Relaxed structures from a DFT study of these cases:
- a 2-atom Zn cluster on 4H-SiC(0001), with one H on each top Si atom
- a single Zn adatom on 4H-SiC(0001), with one H on each top Si atom
- a 3-atom Zn cluster on 4H-SiC(0001), with one H on each top Si atom
- a 4-atom Zn cluster on 4H-SiC(0001), with one H on each top Si atom
- a 5-atom Zn cluster on 4H-SiC(0001), with one H on each top Si atom
- a 6-atom Zn cluster on 4H-SiC(0001), with one H on each top Si atom

They can include metastable forms and reference structures, such as a clean host or a free molecule. Learned potentials proposed many of the starting structures, and made any amorphous part.

A slab (C48H24Si48Zn), relaxed in r2SCAN+rVV10 with the first 36 atoms held:
121
Lattice="10.6518 0 0 -5.3259 9.2248 0 0 0 29.3" pbc="T T F"
H 0 0 2
H 5.326 0 2
H 2.663 1.537 2
H 7.989 1.537 2
H 0 3.075 2
H 5.326 3.075 2
H -2.663 4.612 2
H 2.663 4.612 2
H 0 6.15 2
H 5.326 6.15 2
H -2.663 7.687 2
H 2.663 7.687 2
C 0 0 3.098
C 5.326 0 3.098
C 2.663 1.537 3.098
C 7.989 1.537 3.098
C 0 3.075 3.098
C 5.326 3.075 3.098
C -2.663 4.612 3.098
C 2.663 4.612 3.098
C 0 6.15 3.098
C 5.326 6.15 3.098
C -2.663 7.687 3.098
C 2.663 7.687 3.098
Si 3.551 0 3.729
Si 8.876 0 3.729
Si 0.888 1.537 3.729
Si 6.214 1.537 3.729
Si -1.775 3.075 3.729
Si 3.551 3.075 3.729
Si 0.888 4.612 3.729
Si 6.214 4.612 3.729
Si -1.775 6.15 3.729
Si 3.551 6.15 3.729
Si -4.438 7.687 3.729
Si 0.888 7.687 3.729
C 3.551 -0.001 5.617
C 8.877 -0.001 5.617
C 0.888 1.537 5.617
C 6.214 1.537 5.617
C -1.775 3.074 5.617
C 3.551 3.074 5.617
C 0.888 4.612 5.617
C 6.214 4.612 5.617
C -1.775 6.149 5.617
C 3.551 6.149 5.617
C -4.438 7.687 5.617
C 0.888 7.687 5.617
Si 2.663 1.536 6.245
Si 7.989 1.536 6.245
Si -0.001 3.074 6.245
Si 5.326 3.074 6.245
Si 2.662 4.611 6.245
Si 7.989 4.611 6.245
Si 0 6.149 6.245
Si 5.326 6.149 6.245
Si -2.663 7.686 6.245
Si 2.662 7.686 6.245
Si 0 9.223 6.245
Si 5.326 9.224 6.245
C 2.662 1.535 8.128
C 7.988 1.535 8.128
C -0.001 3.073 8.128
C 5.325 3.073 8.128
C 2.662 4.611 8.128
C 7.988 4.611 8.128
C -0.001 6.148 8.128
C 5.325 6.148 8.128
C -2.664 7.686 8.128
C 2.662 7.685 8.128
C -0.001 9.223 8.128
C 5.325 9.223 8.128
Si 4.437 1.535 8.763
Si 9.763 1.535 8.764
Si 1.774 3.072 8.763
Si 7.1 3.072 8.763
Si -0.889 4.61 8.763
Si 4.437 4.61 8.762
Si 1.774 6.148 8.763
Si 7.1 6.147 8.763
Si -0.889 7.685 8.764
Si 4.437 7.685 8.763
Si -3.552 9.222 8.763
Si 1.774 9.222 8.764
C 4.438 1.536 10.654
C 9.764 1.536 10.656
C 1.775 3.074 10.654
C 7.101 3.073 10.654
C -0.888 4.611 10.656
C 4.438 4.611 10.653
C 1.775 6.148 10.654
C 7.1 6.148 10.654
C -0.888 7.686 10.656
C 4.438 7.685 10.654
C -3.551 9.223 10.655
C 1.775 9.223 10.655
Si 5.326 -0.001 11.272
Si 2.663 1.537 11.271
Si 7.988 1.537 11.272
Si 0 3.074 11.272
Si 5.326 3.074 11.27
Si 2.663 4.611 11.27
Si 7.988 4.611 11.271
Si 0 6.149 11.272
Si 5.325 6.148 11.27
Si -2.664 7.686 11.272
Si 2.663 7.686 11.271
Si 5.326 9.223 11.272
H 5.325 0.001 12.762
H 2.664 1.538 12.761
H 7.987 1.538 12.762
H 0.002 3.074 12.762
H 5.323 3.078 12.763
H 2.667 4.611 12.762
H 7.986 4.611 12.762
H 0.002 6.148 12.762
H 5.323 6.144 12.763
H -2.665 7.684 12.762
H 2.664 7.684 12.761
H 5.325 9.221 12.762
Zn 4.451 4.601 15.291

A slab (C48H24Si48Zn), relaxed in r2SCAN+rVV10 with the first 36 atoms held:
121
Lattice="10.6518 0 0 -5.3259 9.2248 0 0 0 29.3" pbc="T T F"
H 0 0 2
H 5.326 0 2
H 2.663 1.537 2
H 7.989 1.537 2
H 0 3.075 2
H 5.326 3.075 2
H -2.663 4.612 2
H 2.663 4.612 2
H 0 6.15 2
H 5.326 6.15 2
H -2.663 7.687 2
H 2.663 7.687 2
C 0 0 3.098
C 5.326 0 3.098
C 2.663 1.537 3.098
C 7.989 1.537 3.098
C 0 3.075 3.098
C 5.326 3.075 3.098
C -2.663 4.612 3.098
C 2.663 4.612 3.098
C 0 6.15 3.098
C 5.326 6.15 3.098
C -2.663 7.687 3.098
C 2.663 7.687 3.098
Si 3.551 0 3.729
Si 8.876 0 3.729
Si 0.888 1.537 3.729
Si 6.214 1.537 3.729
Si -1.775 3.075 3.729
Si 3.551 3.075 3.729
Si 0.888 4.612 3.729
Si 6.214 4.612 3.729
Si -1.775 6.15 3.729
Si 3.551 6.15 3.729
Si -4.438 7.687 3.729
Si 0.888 7.687 3.729
C 3.551 0 5.617
C 8.877 0 5.617
C 0.888 1.537 5.617
C 6.214 1.537 5.617
C -1.775 3.075 5.617
C 3.551 3.075 5.617
C 0.888 4.612 5.617
C 6.214 4.612 5.617
C -1.775 6.15 5.617
C 3.551 6.15 5.617
C -4.438 7.687 5.617
C 0.888 7.688 5.617
Si 0 0 6.245
Si 5.326 0 6.245
Si 2.663 1.537 6.245
Si 7.989 1.537 6.245
Si 0 3.075 6.244
Si 5.326 3.075 6.245
Si -2.663 4.612 6.245
Si 2.663 4.612 6.245
Si 0 6.15 6.244
Si 5.326 6.15 6.245
Si -2.663 7.687 6.245
Si 2.663 7.687 6.245
C 0 0 8.128
C 5.326 0 8.128
C 2.663 1.537 8.128
C 7.989 1.538 8.128
C 0.001 3.075 8.128
C 5.326 3.075 8.128
C -2.663 4.612 8.128
C 2.663 4.612 8.128
C 5.326 6.15 8.128
C 0.001 6.15 8.128
C -2.663 7.687 8.128
C 2.663 7.688 8.128
Si 1.776 0 8.762
Si 7.102 0 8.763
Si -0.887 1.537 8.762
Si 4.439 1.537 8.763
Si 1.776 3.075 8.762
Si 7.101 3.075 8.762
Si -0.887 4.612 8.761
Si 4.439 4.612 8.762
Si -3.55 6.15 8.762
Si 1.776 6.15 8.762
Si -0.888 7.687 8.762
Si 4.439 7.687 8.762
C 1.775 0 10.655
C 7.101 -0.001 10.655
C -0.888 1.536 10.653
C 4.438 1.537 10.654
C 1.775 3.074 10.653
C 7.101 3.074 10.653
C -0.888 4.612 10.653
C 4.438 4.612 10.655
C -3.551 6.149 10.653
C 1.776 6.15 10.653
C -0.887 7.687 10.653
C 4.439 7.687 10.654
Si 0 0 11.271
Si 5.326 0 11.271
Si 2.663 1.537 11.271
Si 7.989 1.537 11.271
Si 0 3.074 11.268
Si 5.326 3.075 11.271
Si -2.663 4.612 11.268
Si 2.663 4.612 11.27
Si 0 6.149 11.268
Si 5.326 6.149 11.27
Si -2.662 7.687 11.27
Si 2.663 7.687 11.271
H -0.001 0.001 12.761
H 2.662 1.539 12.761
H 7.99 1.54 12.761
H 0 3.075 12.759
H 5.328 3.074 12.761
H -2.663 4.612 12.759
H 2.659 4.612 12.761
H 0 6.149 12.759
H 5.328 6.149 12.76
H -2.661 7.684 12.76
H 2.662 7.686 12.761
H 0 9.223 12.761
Zn -0.885 4.617 15.387

A slab (C48H24Si48Zn), relaxed in r2SCAN+rVV10 with the first 36 atoms held:
121
Lattice="10.6518 0 0 -5.3259 9.2248 0 0 0 29.3" pbc="T T F"
H 0 0 2
H 5.326 0 2
H 2.663 1.537 2
H 7.989 1.537 2
H 0 3.075 2
H 5.326 3.075 2
H -2.663 4.612 2
H 2.663 4.612 2
H 0 6.15 2
H 5.326 6.15 2
H -2.663 7.687 2
H 2.663 7.687 2
C 0 0 3.098
C 5.326 0 3.098
C 2.663 1.537 3.098
C 7.989 1.537 3.098
C 0 3.075 3.098
C 5.326 3.075 3.098
C -2.663 4.612 3.098
C 2.663 4.612 3.098
C 0 6.15 3.098
C 5.326 6.15 3.098
C -2.663 7.687 3.098
C 2.663 7.687 3.098
Si 3.551 0 3.729
Si 8.876 0 3.729
Si 0.888 1.537 3.729
Si 6.214 1.537 3.729
Si -1.775 3.075 3.729
Si 3.551 3.075 3.729
Si 0.888 4.612 3.729
Si 6.214 4.612 3.729
Si -1.775 6.15 3.729
Si 3.551 6.15 3.729
Si -4.438 7.687 3.729
Si 0.888 7.687 3.729
C 3.551 0 5.617
C 8.877 0 5.617
C 0.888 1.537 5.617
C 6.214 1.537 5.617
C -1.775 3.075 5.617
C 3.551 3.075 5.617
C 0.888 4.612 5.617
C 6.214 4.612 5.617
C -1.775 6.15 5.617
C 3.551 6.15 5.617
C -4.438 7.687 5.617
C 0.888 7.687 5.617
Si 0 0 6.245
Si 5.326 0 6.245
Si 2.663 1.537 6.245
Si 7.989 1.537 6.245
Si 0 3.075 6.245
Si 5.326 3.075 6.245
Si -2.663 4.612 6.245
Si 2.663 4.612 6.245
Si 0 6.15 6.245
Si 5.326 6.15 6.245
Si -2.663 7.687 6.245
Si 2.663 7.687 6.245
C 0 0 8.129
C 5.326 0 8.129
C 2.663 1.537 8.129
C 7.989 1.537 8.129
C 0 3.075 8.129
C 5.326 3.075 8.129
C -2.663 4.612 8.129
C 2.663 4.612 8.128
C 0 6.15 8.128
C 5.326 6.15 8.129
C -2.663 7.687 8.129
C 2.663 7.687 8.128
Si 1.776 0 8.764
Si 7.101 0 8.763
Si -0.887 1.537 8.764
Si 4.439 1.537 8.764
Si 1.776 3.075 8.763
Si 7.102 3.075 8.764
Si -0.887 4.612 8.763
Si 4.439 4.612 8.763
Si -3.55 6.15 8.764
Si 1.776 6.15 8.762
Si -0.887 7.687 8.763
Si 4.439 7.687 8.763
C 1.775 0 10.656
C 7.101 0 10.655
C -0.887 1.537 10.656
C 4.439 1.537 10.656
C 1.776 3.074 10.655
C 7.101 3.075 10.656
C -0.888 4.612 10.655
C 4.439 4.612 10.655
C -3.551 6.149 10.656
C 1.776 6.149 10.654
C -0.887 7.687 10.655
C 4.439 7.687 10.655
Si 0 -0.001 11.273
Si 2.663 1.537 11.273
Si 7.989 1.537 11.273
Si 0.001 3.075 11.272
Si 5.326 3.075 11.272
Si -2.663 4.612 11.273
Si 2.663 4.612 11.269
Si 0 6.149 11.27
Si 5.325 6.149 11.273
Si -2.663 7.687 11.273
Si 2.663 7.687 11.27
Si 0.001 9.224 11.273
H 2.663 1.538 12.763
H 7.988 1.536 12.763
H 0.003 3.078 12.763
H 5.326 3.076 12.763
H -2.661 4.612 12.763
H 2.661 4.616 12.762
H 0.003 6.149 12.762
H 5.321 6.149 12.763
H -2.661 7.687 12.763
H 2.663 7.684 12.762
H 0.002 9.221 12.763
H 5.325 9.223 12.763
Zn 1.841 6.046 15.325

A slab (C48H24Si48Zn), relaxed in PBEsol with the first 36 atoms held:
121
Lattice="10.6518 0 0 -5.3259 9.2248 0 0 0 29.3" pbc="T T F"
H 0 0 2
H 5.326 0 2
H 2.663 1.537 2
H 7.989 1.537 2
H 0 3.075 2
H 5.326 3.075 2
H -2.663 4.612 2
H 2.663 4.612 2
H 0 6.15 2
H 5.326 6.15 2
H -2.663 7.687 2
H 2.663 7.687 2
C 0 0 3.098
C 5.326 0 3.098
C 2.663 1.537 3.098
C 7.989 1.537 3.098
C 0 3.075 3.098
C 5.326 3.075 3.098
C -2.663 4.612 3.098
C 2.663 4.612 3.098
C 0 6.15 3.098
C 5.326 6.15 3.098
C -2.663 7.687 3.098
C 2.663 7.687 3.098
Si 3.551 0 3.729
Si 8.876 0 3.729
Si 0.888 1.537 3.729
Si 6.214 1.537 3.729
Si -1.775 3.075 3.729
Si 3.551 3.075 3.729
Si 0.888 4.612 3.729
Si 6.214 4.612 3.729
Si -1.775 6.15 3.729
Si 3.551 6.15 3.729
Si -4.438 7.687 3.729
Si 0.888 7.687 3.729
C 3.551 0 5.617
C 8.877 0 5.617
C 0.888 1.537 5.617
C 6.214 1.537 5.617
C -1.775 3.075 5.617
C 3.551 3.075 5.617
C 0.888 4.612 5.617
C 6.214 4.612 5.617
C -1.775 6.15 5.617
C 3.551 6.15 5.617
C -4.438 7.687 5.617
C 0.888 7.688 5.617
Si 0 0 6.247
Si 5.326 0 6.247
Si 2.663 1.537 6.247
Si 7.989 1.537 6.247
Si 0 3.075 6.246
Si 5.326 3.075 6.247
Si -2.663 4.612 6.247
Si 2.663 4.612 6.247
Si 0 6.15 6.246
Si 5.326 6.15 6.247
Si -2.663 7.687 6.247
Si 2.663 7.687 6.247
C 0 0 8.132
C 5.326 0 8.132
C 2.663 1.537 8.132
C 7.989 1.538 8.132
C 0.001 3.075 8.131
C 5.326 3.075 8.132
C -2.663 4.612 8.131
C 2.663 4.612 8.132
C 5.326 6.15 8.132
C 0.001 6.15 8.131
C -2.663 7.687 8.131
C 2.663 7.688 8.132
Si 1.776 0 8.767
Si 7.102 0 8.767
Si -0.887 1.537 8.766
Si 4.439 1.537 8.767
Si 1.776 3.075 8.766
Si 7.101 3.075 8.766
Si -0.887 4.612 8.765
Si 4.439 4.612 8.767
Si -3.55 6.15 8.766
Si 1.776 6.15 8.766
Si -0.888 7.687 8.766
Si 4.439 7.687 8.767
C 1.775 0 10.66
C 7.101 -0.001 10.66
C -0.888 1.536 10.659
C 4.438 1.537 10.66
C 1.775 3.074 10.659
C 7.101 3.074 10.659
C -0.888 4.612 10.658
C 4.438 4.612 10.66
C -3.551 6.149 10.659
C 1.776 6.15 10.659
C -0.887 7.687 10.659
C 4.439 7.687 10.66
Si 0 0 11.277
Si 5.326 0 11.277
Si 2.663 1.537 11.277
Si 7.989 1.537 11.277
Si 0 3.074 11.274
Si 5.326 3.075 11.277
Si -2.663 4.612 11.274
Si 2.663 4.612 11.276
Si 0 6.149 11.274
Si 5.326 6.149 11.276
Si -2.662 7.687 11.276
Si 2.663 7.687 11.277
H -0.001 0.001 12.78
H 2.662 1.539 12.78
H 7.99 1.54 12.78
H 0 3.075 12.778
H 5.328 3.074 12.78
H -2.663 4.612 12.778
H 2.659 4.612 12.779
H 0 6.149 12.778
H 5.328 6.149 12.779
H -2.661 7.684 12.779
H 2.662 7.686 12.78
H 0 9.223 12.78
Zn -0.885 4.617 15.406

A slab (C48H24Si48Zn), relaxed in rev-vdW-DF2 with the first 36 atoms held:
121
Lattice="10.6518 0 0 -5.3259 9.2248 0 0 0 29.3" pbc="T T F"
H 0 0 2
H 5.326 0 2
H 2.663 1.537 2
H 7.989 1.537 2
H 0 3.075 2
H 5.326 3.075 2
H -2.663 4.612 2
H 2.663 4.612 2
H 0 6.15 2
H 5.326 6.15 2
H -2.663 7.687 2
H 2.663 7.687 2
C 0 0 3.098
C 5.326 0 3.098
C 2.663 1.537 3.098
C 7.989 1.537 3.098
C 0 3.075 3.098
C 5.326 3.075 3.098
C -2.663 4.612 3.098
C 2.663 4.612 3.098
C 0 6.15 3.098
C 5.326 6.15 3.098
C -2.663 7.687 3.098
C 2.663 7.687 3.098
Si 3.551 0 3.729
Si 8.876 0 3.729
Si 0.888 1.537 3.729
Si 6.214 1.537 3.729
Si -1.775 3.075 3.729
Si 3.551 3.075 3.729
Si 0.888 4.612 3.729
Si 6.214 4.612 3.729
Si -1.775 6.15 3.729
Si 3.551 6.15 3.729
Si -4.438 7.687 3.729
Si 0.888 7.687 3.729
C 3.551 0 5.624
C 8.877 0 5.624
C 0.888 1.537 5.624
C 6.214 1.537 5.624
C -1.775 3.075 5.624
C 3.551 3.075 5.624
C 0.888 4.612 5.624
C 6.214 4.612 5.624
C -1.775 6.15 5.624
C 3.551 6.15 5.624
C -4.438 7.687 5.624
C 0.888 7.688 5.624
Si 0 0 6.259
Si 5.326 0 6.259
Si 2.663 1.537 6.259
Si 7.989 1.537 6.259
Si 0 3.075 6.259
Si 5.326 3.075 6.259
Si -2.663 4.612 6.259
Si 2.663 4.612 6.259
Si 0 6.15 6.259
Si 5.326 6.15 6.259
Si -2.663 7.687 6.259
Si 2.663 7.687 6.259
C 0 0 8.149
C 5.326 0 8.149
C 2.663 1.537 8.149
C 7.989 1.538 8.149
C 0.001 3.075 8.149
C 5.326 3.075 8.149
C -2.663 4.612 8.149
C 2.663 4.612 8.149
C 5.326 6.15 8.149
C 0.001 6.15 8.149
C -2.663 7.687 8.149
C 2.663 7.688 8.149
Si 1.776 0 8.789
Si 7.102 0 8.789
Si -0.887 1.537 8.788
Si 4.439 1.537 8.789
Si 1.776 3.075 8.788
Si 7.101 3.075 8.788
Si -0.887 4.612 8.787
Si 4.439 4.612 8.789
Si -3.55 6.15 8.788
Si 1.776 6.15 8.788
Si -0.888 7.687 8.788
Si 4.439 7.687 8.789
C 1.775 0 10.688
C 7.101 -0.001 10.688
C -0.888 1.536 10.687
C 4.438 1.537 10.688
C 1.775 3.074 10.687
C 7.101 3.074 10.687
C -0.888 4.612 10.686
C 4.438 4.612 10.688
C -3.551 6.149 10.687
C 1.776 6.15 10.687
C -0.887 7.687 10.687
C 4.439 7.687 10.688
Si 0 0 11.312
Si 5.326 0 11.311
Si 2.663 1.537 11.312
Si 7.989 1.537 11.312
Si 0 3.074 11.309
Si 5.326 3.075 11.312
Si -2.663 4.612 11.309
Si 2.663 4.612 11.311
Si 0 6.149 11.309
Si 5.326 6.149 11.311
Si -2.662 7.687 11.311
Si 2.663 7.687 11.312
H -0.001 0.001 12.811
H 2.662 1.539 12.811
H 7.99 1.54 12.812
H 0 3.075 12.81
H 5.328 3.074 12.811
H -2.663 4.612 12.809
H 2.659 4.612 12.811
H 0 6.149 12.809
H 5.328 6.149 12.811
H -2.661 7.684 12.811
H 2.662 7.686 12.811
H 0 9.223 12.811
Zn -0.885 4.617 15.437

A slab (C48H24Si48Zn2), relaxed in r2SCAN+rVV10 with the first 36 atoms held:
122
Lattice="10.6518 0 0 -5.3259 9.2248 0 0 0 29.3" pbc="T T F"
H 0 0 2
H 5.326 0 2
H 2.663 1.537 2
H 7.989 1.537 2
H 0 3.075 2
H 5.326 3.075 2
H -2.663 4.612 2
H 2.663 4.612 2
H 0 6.15 2
H 5.326 6.15 2
H -2.663 7.687 2
H 2.663 7.687 2
C 0 0 3.098
C 5.326 0 3.098
C 2.663 1.537 3.098
C 7.989 1.537 3.098
C 0 3.075 3.098
C 5.326 3.075 3.098
C -2.663 4.612 3.098
C 2.663 4.612 3.098
C 0 6.15 3.098
C 5.326 6.15 3.098
C -2.663 7.687 3.098
C 2.663 7.687 3.098
Si 3.551 0 3.729
Si 8.876 0 3.729
Si 0.888 1.537 3.729
Si 6.214 1.537 3.729
Si -1.775 3.075 3.729
Si 3.551 3.075 3.729
Si 0.888 4.612 3.729
Si 6.214 4.612 3.729
Si -1.775 6.15 3.729
Si 3.551 6.15 3.729
Si -4.438 7.687 3.729
Si 0.888 7.687 3.729
C 3.551 -0.001 5.616
C 8.877 -0.001 5.616
C 0.888 1.537 5.616
C 6.214 1.537 5.616
C -1.775 3.074 5.616
C 3.551 3.074 5.616
C 0.888 4.612 5.616
C 6.214 4.612 5.616
C -1.775 6.149 5.616
C 3.551 6.149 5.617
C -4.438 7.687 5.616
C 0.888 7.687 5.616
Si 2.663 1.536 6.245
Si 7.989 1.536 6.245
Si 0 3.073 6.245
Si 5.326 3.074 6.245
Si -2.663 4.611 6.245
Si 2.663 4.611 6.245
Si 0 6.148 6.245
Si 5.326 6.148 6.245
Si -2.663 7.686 6.245
Si 2.663 7.686 6.245
Si 0 9.223 6.245
Si 5.326 9.223 6.245
C 2.662 1.536 8.128
C 7.989 1.535 8.128
C 0 3.073 8.128
C 5.326 3.073 8.128
C 2.662 4.61 8.129
C 7.989 4.611 8.127
C -0.001 6.148 8.128
C 5.325 6.148 8.128
C -2.664 7.685 8.127
C 2.662 7.685 8.128
C -0.001 9.223 8.127
C 5.325 9.223 8.128
Si 4.437 1.535 8.763
Si 9.763 1.535 8.764
Si 1.774 3.072 8.763
Si 7.101 3.072 8.762
Si -0.889 4.609 8.763
Si 4.438 4.61 8.763
Si 1.774 6.147 8.763
Si 7.101 6.147 8.763
Si -0.889 7.685 8.762
Si 4.437 7.685 8.764
Si -3.551 9.222 8.764
Si 1.774 9.222 8.763
C 4.438 1.535 10.654
C 9.764 1.536 10.655
C 1.775 3.073 10.656
C 7.102 3.073 10.653
C -0.888 4.611 10.654
C 4.439 4.611 10.655
C 1.775 6.149 10.655
C 7.101 6.148 10.654
C -0.888 7.686 10.653
C 4.438 7.686 10.655
C -3.551 9.223 10.655
C 1.775 9.223 10.654
Si 0 -0.001 11.272
Si 2.664 1.536 11.273
Si 7.988 1.536 11.272
Si 0 3.075 11.273
Si 5.327 3.073 11.27
Si 2.663 4.612 11.268
Si 7.989 4.611 11.272
Si -0.002 6.149 11.27
Si 5.326 6.149 11.27
Si -2.663 7.686 11.272
Si 2.663 7.687 11.27
Si 0 9.223 11.272
H 0.003 0.002 12.761
H 2.665 1.539 12.763
H 7.987 1.535 12.762
H 0.001 3.078 12.763
H 5.329 3.074 12.762
H 2.666 4.615 12.765
H 7.986 4.609 12.762
H 5.319 6.146 12.764
H -0.002 6.151 12.761
H -2.662 7.685 12.762
H 2.663 7.679 12.764
H 0 9.22 12.762
Zn 4.323 4.728 15.28
Zn 1.824 6.128 15.269

A slab (C48H24Si48Zn2), relaxed in r2SCAN+rVV10 with the first 36 atoms held:
122
Lattice="10.6518 0 0 -5.3259 9.2248 0 0 0 29.3" pbc="T T F"
H 0 0 2
H 5.326 0 2
H 2.663 1.537 2
H 7.989 1.537 2
H 0 3.075 2
H 5.326 3.075 2
H -2.663 4.612 2
H 2.663 4.612 2
H 0 6.15 2
H 5.326 6.15 2
H -2.663 7.687 2
H 2.663 7.687 2
C 0 0 3.098
C 5.326 0 3.098
C 2.663 1.537 3.098
C 7.989 1.537 3.098
C 0 3.075 3.098
C 5.326 3.075 3.098
C -2.663 4.612 3.098
C 2.663 4.612 3.098
C 0 6.15 3.098
C 5.326 6.15 3.098
C -2.663 7.687 3.098
C 2.663 7.687 3.098
Si 3.551 0 3.729
Si 8.876 0 3.729
Si 0.888 1.537 3.729
Si 6.214 1.537 3.729
Si -1.775 3.075 3.729
Si 3.551 3.075 3.729
Si 0.888 4.612 3.729
Si 6.214 4.612 3.729
Si -1.775 6.15 3.729
Si 3.551 6.15 3.729
Si -4.438 7.687 3.729
Si 0.888 7.687 3.729
C 3.551 0 5.617
C 8.877 0 5.617
C 0.888 1.538 5.617
C 6.214 1.537 5.617
C -1.775 3.075 5.617
C 3.551 3.075 5.617
C 0.888 4.612 5.617
C 6.214 4.612 5.617
C 3.551 6.15 5.617
C -1.775 6.15 5.617
C -4.438 7.687 5.617
C 0.888 7.687 5.617
Si 0 0 6.245
Si 5.326 0 6.245
Si 2.663 1.537 6.245
Si 7.989 1.537 6.245
Si 0 3.075 6.246
Si 5.326 3.075 6.244
Si -2.663 4.613 6.245
Si 2.663 4.612 6.245
Si 0 6.15 6.246
Si 5.326 6.15 6.245
Si -2.663 7.687 6.246
Si 2.663 7.687 6.246
C 0 0 8.129
C 5.326 0 8.128
C 2.662 1.538 8.129
C 7.989 1.537 8.128
C 0 3.075 8.129
C 5.326 3.075 8.128
C -2.663 4.613 8.129
C 2.663 4.612 8.129
C 0 6.15 8.129
C 5.326 6.15 8.129
C -2.663 7.688 8.129
C 2.663 7.687 8.129
Si 1.775 0 8.765
Si 7.101 0 8.763
Si -0.887 1.538 8.763
Si 4.438 1.537 8.761
Si 1.775 3.075 8.764
Si 7.102 3.075 8.761
Si -0.888 4.613 8.765
Si 4.438 4.613 8.762
Si 1.775 6.15 8.764
Si -3.551 6.15 8.764
Si -0.888 7.687 8.764
Si 4.439 7.687 8.764
C 1.775 0.001 10.657
C 7.101 0 10.655
C -0.888 1.538 10.656
C 4.438 1.537 10.652
C 1.775 3.075 10.656
C 7.102 3.075 10.652
C -0.888 4.613 10.657
C 4.438 4.614 10.654
C 1.775 6.15 10.656
C -3.551 6.15 10.656
C -0.888 7.688 10.656
C 4.439 7.687 10.656
Si -0.001 0 11.274
Si 5.325 0.001 11.27
Si 2.664 1.538 11.273
Si 7.988 1.539 11.269
Si 0 3.075 11.273
Si 5.326 3.075 11.263
Si -2.664 4.612 11.273
Si 2.663 4.613 11.273
Si 5.326 6.15 11.274
Si 0 6.15 11.274
Si -2.663 7.688 11.273
Si 2.663 7.687 11.273
H 5.324 0.007 12.763
H 10.648 0.001 12.764
H 2.671 1.541 12.764
H 7.985 1.542 12.763
H -0.001 3.074 12.764
H 5.328 3.072 12.756
H 2.667 4.611 12.764
H 7.983 4.608 12.764
H 5.325 6.145 12.764
H 0.001 6.153 12.764
H -2.662 7.688 12.764
H 2.663 7.688 12.764
Zn 6.964 0.249 15.243
Zn 5.652 2.851 15.472

A slab (C48H24Si48Zn2), relaxed in r2SCAN+rVV10 with the first 36 atoms held:
122
Lattice="10.6518 0 0 -5.3259 9.2248 0 0 0 29.3" pbc="T T F"
H 0 0 2
H 5.326 0 2
H 2.663 1.537 2
H 7.989 1.537 2
H 0 3.075 2
H 5.326 3.075 2
H -2.663 4.612 2
H 2.663 4.612 2
H 0 6.15 2
H 5.326 6.15 2
H -2.663 7.687 2
H 2.663 7.687 2
C 0 0 3.098
C 5.326 0 3.098
C 2.663 1.537 3.098
C 7.989 1.537 3.098
C 0 3.075 3.098
C 5.326 3.075 3.098
C -2.663 4.612 3.098
C 2.663 4.612 3.098
C 0 6.15 3.098
C 5.326 6.15 3.098
C -2.663 7.687 3.098
C 2.663 7.687 3.098
Si 3.551 0 3.729
Si 8.876 0 3.729
Si 0.888 1.537 3.729
Si 6.214 1.537 3.729
Si -1.775 3.075 3.729
Si 3.551 3.075 3.729
Si 0.888 4.612 3.729
Si 6.214 4.612 3.729
Si -1.775 6.15 3.729
Si 3.551 6.15 3.729
Si -4.438 7.687 3.729
Si 0.888 7.687 3.729
C 3.551 0 5.617
C 8.877 0 5.617
C 0.888 1.537 5.617
C 6.214 1.537 5.617
C -1.775 3.075 5.617
C 3.551 3.075 5.617
C 0.888 4.612 5.617
C 6.214 4.612 5.617
C -1.775 6.15 5.617
C 3.551 6.15 5.617
C -4.438 7.687 5.617
C 0.888 7.687 5.617
Si 0 0 6.245
Si 5.326 -0.001 6.245
Si 2.663 1.537 6.245
Si 7.989 1.537 6.245
Si 0 3.075 6.246
Si 5.326 3.075 6.245
Si -2.663 4.612 6.245
Si 2.663 4.612 6.245
Si 0 6.149 6.246
Si 5.326 6.15 6.245
Si -2.663 7.687 6.245
Si 2.663 7.687 6.246
C 0 0 8.129
C 5.326 -0.001 8.128
C 2.663 1.537 8.128
C 7.989 1.537 8.129
C 0 3.074 8.129
C 5.326 3.075 8.128
C -2.663 4.612 8.129
C 2.663 4.612 8.129
C 0 6.149 8.129
C 5.326 6.15 8.129
C -2.663 7.687 8.128
C 2.663 7.687 8.129
Si 1.775 -0.001 8.764
Si 7.101 0 8.764
Si -0.888 1.537 8.765
Si 4.438 1.536 8.762
Si 1.775 3.075 8.764
Si 7.102 3.075 8.762
Si -0.887 4.612 8.764
Si 4.438 4.612 8.762
Si -3.55 6.15 8.764
Si 1.775 6.149 8.765
Si -0.888 7.687 8.764
Si 4.438 7.687 8.764
C 7.101 0 10.655
C -0.888 1.537 10.658
C 4.438 1.536 10.653
C 1.776 3.075 10.656
C 7.102 3.075 10.654
C -0.887 4.612 10.656
C 4.439 4.612 10.654
C -3.55 6.15 10.656
C 1.776 6.149 10.658
C -0.888 7.686 10.655
C 4.438 7.688 10.656
C -3.551 9.224 10.655
Si 0 -0.001 11.274
Si 2.663 1.536 11.271
Si 7.988 1.537 11.273
Si 0 3.075 11.273
Si 5.325 3.074 11.264
Si -2.662 4.612 11.271
Si 2.664 4.611 11.273
Si 0 6.15 11.274
Si 5.326 6.15 11.271
Si -2.663 7.687 11.274
Si 2.663 7.687 11.273
Si 0 9.224 11.271
H 5.324 0.003 12.763
H 2.667 1.537 12.763
H 7.982 1.541 12.764
H 0.002 3.075 12.764
H 5.323 3.07 12.759
H 2.67 4.608 12.765
H 7.989 4.61 12.763
H 5.324 6.149 12.762
H -0.001 6.15 12.764
H -2.663 7.687 12.765
H 2.663 7.689 12.764
H -5.325 9.223 12.764
Zn 5.997 4.262 15.22
Zn 4.564 1.738 15.254
